Computed values

PdAu4Ag4 (I4/mmm), (001) surface, 8.0 Å film
functional: PBEsol
vacuum work function: 4.78 eV

monoclinic RuAsSe (100) surface (P2₁/c, No. 14), t_film = 11.2 Å
functional: HISS
valence band maximum below the vacuum level: 5.67 eV

monoclinic Bi₂STeI₂ (Pm, No. 6), freestanding sheet, 3-layer
functional: LDA
harmonic average of the effective mass of holes over crystal directions: 0.743 m_0

GeSi7 (I-42m), Sb substituting for Si (site 2 of 3), 1 in 28
functional: AM05
remark: doubtful: it includes the strain energy of another functional's geometry
substitution energy E_sub: 0.91 eV

orthorhombic LaAgZn₂ (Pnma, No. 62)
functional: r2SCAN
formation energy per atom: -0.33 eV atom⁻¹

L10 CoNi
functional: LDA
average DOS within approximately ±0.4 eV of the Fermi level: 1.251 states/eV per atom
spin polarization ratio near the Fermi energy: -63.09 %
maximum local spin moment: 1.625 μ_B
experimental value: CoNi (Fm-3m): ordered moment = 1.8 μB (for Co, neutron diffraction)

hexagonal ScAu₅ (101̄0) surface (P6̄2m, No. 189), t_film = 13.0 Å
functional: HSE06
vacuum work function: 4.61 eV

In4Al4N2As5P (Cm)
functional: PET-MAD-S 1.6 (machine-learned potential)
longitudinal wave velocity of the polycrystalline aggregate: 4.989 km/s
S-wave velocity of the polycrystalline material: 2.680 km/s
Debye temperature (elastic): 320.3 K

CaPtGe (P213), (001) surface, 9.6 Å film
functional: PBEsol
vacuum work function: 3.86 eV

orthorhombic Ta₃W₂Mo (Cmmm, No. 65), neutral Mo on the Ta site (next to 2 Mo and 6 W), simulation box of 36 atoms
functional: PBEsol
average DOS within approximately ±0.4 eV of the Fermi level: 0.662 states/eV per atom

Zr6BiSb (Pm-3), As substituting for Bi, 1 in 4
functional: r²SCAN+SOC
average DOS within approximately ±0.4 eV of the Fermi level: 1.200 states/eV per atom

monoclinic HfPt₂S₃Se₃ (Cm, No. 8), freestanding sheet, 2-layer
functional: vdW-DF-C09
calculated Eg (direct): 0.843 eV

monoclinic ordered GaAs₀.₅Sb₀.₅ (Cm, No. 8), Pb on the Ga site (site 4 of 8), on 1 of 24 sublattice sites
functional: HSE06
remark: doubtful
substitution energy E_sub: 1.72 eV

cubic HfNiPdSn (F4̄3m, No. 216)
functional: rev-vdW-DF2
remark: doubtful: it includes the strain energy of another functional's geometry
E_mix (ref. HfPd₂Sn and HfNi₂Sn, both Fm3̄m): 33.22 meV/atom

BiIn3S6 (P21/m), (010) surface, 3.9 Å film
functional: HISS+SOC
calculated bandgap energy: 2.72 eV

tetragonal RbLiZnO₂ (100) surface (I4̄m2, No. 119), t_film = 5.2 Å
functional: r2SCAN
valence band maximum below the vacuum level: 3.56 eV

hexagonal YNi₄Ga₆ (P6̄m2, No. 187)
functional: r2SCAN
average DOS within approximately ±0.4 eV of the Fermi level: 0.367 states/eV per atom

tetragonal LaPd₂Ga₂ (100) surface (P4/nmm, No. 129), t_film = 8.8 Å
functional: r2SCAN
specific surface energy: 1.16 J/m²

monoclinic ordered HfSe₁.₅Te₀.₅ (C2/m, No. 12), neutral Se-site vacancy (site 2 of 3), simulation box of 24 atoms
functional: HISS
average DOS within approximately ±0.4 eV of the Fermi level: 0.148 states/eV per atom

L12 AuCu₃ (Pm3̄m, No. 221), vanadium on the Cu site, on 1 of 24 sublattice sites
functional: PBEsol
average DOS within approximately ±0.4 eV of the Fermi level: 0.387 states/eV per atom
spin polarization ratio near the Fermi energy: 13.79 %
maximum local spin moment: 1.918 μ_B

La2NiSb (Pnma), (010) surface, 11.2 Å film
functional: r2SCAN
average DOS within approximately ±0.2 eV of the Fermi level: 0.800 states/eV per atom

rhombohedral Ir₄Ni (0001) surface (R3̄m, No. 166), t_film = 10.7 Å
functional: r2SCAN
vacuum work function: 5.53 eV

tetragonal K₂CuNiF₆ (I4/mmm, No. 139), Sr on the K site, on 1 of 6 sublattice sites
functional: vdW-DF
remark: doubtful: it includes the strain energy of another functional's geometry
substitution energy E_sub: -3.50 eV

Cu3SbSe4 (I-42m), Li substituting for Cu (site 1 of 2), 1 in 12
functional: r2SCAN
average DOS within approximately ±0.4 eV of the Fermi level: 0.307 states/eV per atom